We ran r2SCAN+rVV10 on the reaction Zn-O + H2O → Zn-OH + H-O of one molecule with one Zn-O bond in amorphous InGaZnO4 (at one 1.89 Å bond picked as typical, with the attacked Zn bonded to 4 O, and the leaving O to 2 Ga and 1 Zn at angles of 114° and 128° to the bond, in the product) (remark: a learned potential made the glass; other bonds change too; the attacked bond doesn't fully break) and found that its internuclear distance r between the attacked zinc and the leaving oxygen is 2.12 Å, its r(Zn_attacked–O_molecule) is 2.13 Å, its d(O_molecule–H_transferred) is 3.53 Å and its distance between the leaving O and the transferred H is 1.05 Å.

We ran HSE06 on a defect pair of a H interstitial defect and a substitutional Se atom in diamond cubic elemental silicon [Fd-3m] (net spin 0 μB at charge +1 and 1 μB at charge 0) (remark: depends on the cell's size) and found that its configuration coordinate displacement ΔQ for the +1/0 transition is 0.63 amu^½ Å and its largest single-atom relaxation between charge states +1 and 0 is 0.04 Å.

We ran HSE06 on r2SCAN geometries on an O atom (bonded to 2 In, 1 Ga and 1 Zn; to 1 In, 1 Ga and 1 Zn without the defect; 3.27 Å from the defect) at interstitial H (charge -1; as a hydroxyl; nearest metals Zn at 2.5 Å, In at 2.8 Å, In at 2.8 Å, Ga at 3.0 Å and Ga at 3.1 Å) in amorphous mixed oxide of indium, gallium and zinc in the atomic proportions 4:1:1 (remark: such values missed their lab check; a learned potential made the glass; it may ionize in a larger cell; metals trap two of the electrons, and in HSE06 such forms are almost never as stable as charge +1) and found that its NQCC C_Q for ¹⁷O is -4.11 MHz.

We ran B3LYP-D4/C-PCM on the second transition state in the aqueous cleavage of the Ge-O bond of Ge(OH)2F-OGe(OH)3 (a cluster model of GeO2) by water (3 further explicit waters, in pure water, associative path; at this point: H transfer) and found that its Ge–O distance to the leaving group is 1.796 Å and its imaginary-mode frequency ν<sub>i</sub> (magnitude) is 537 cm⁻¹.